Calculated properties

AlB2-type scandium diboride was studied in DFT (r2SCAN), where its unscreened plasma energy of the conduction electrons equals 5.57 eV, its unscreened plasma energy (minimum over polarisation directions) equals 5.32 eV, its ħω of the lowest plasmon equals 1.40 eV, its interband absorption edge equals 1.24 eV, its transparency bandwidth above the plasmon resonance equals 0.00 eV and its fraction of incident sunlight absorbed by an opaque specimen equals 50 %. Within DFT (r2SCAN), ScIrZn in Cmcm is found to have an unscreened plasma energy of the conduction electrons of 4.26 eV, an unscreened plasma energy (minimum over polarisation directions) of 3.30 eV, a ħω of the lowest plasmon of 13.29 eV, a plasmonic quality factor −ε1/ε2 at 633 nm of 0.11, a fraction of incident sunlight absorbed by an opaque specimen of 42 % and a visible light transmission (VLT) through a 10 nm film of 32 %. RhNi3As8 in P2/m, No. 10 was studied in DFT (r2SCAN), where its unscreened plasma energy of the conduction electrons equals 3.38 eV, its unscreened plasma energy (minimum over polarisation directions) equals 2.57 eV, its ħω of the lowest plasmon equals 20.57 eV, its fraction of incident sunlight absorbed by an opaque specimen equals 45 %, its visible light transmission (VLT) through a 10 nm film equals 17 % and its bandwidth of hyperbolic dispersion equals 0.00 eV. TaZn8 in I4/mmm was studied in DFT (r2SCAN), where its unscreened plasma energy of the conduction electrons equals 4.96 eV, its unscreened plasma energy (minimum over polarisation directions) equals 4.84 eV, its ħω of the lowest plasmon equals 13.75 eV, its fraction of incident sunlight absorbed by an opaque specimen equals 39 %, its visible light transmission (VLT) through a 10 nm film equals 14 % and its bandwidth of hyperbolic dispersion equals 0.00 eV.